Simulation summary

Task: estimate the r2SCAN+rVV10 result for Al9BAsN9 [P3m1].
Answer: volume 10.7 Å³ per atom